Simulation summary

## calcium tin sulfide (Ca2SnS3) [No. 71]
r²SCAN results
volume: 23.8 Å³ per atom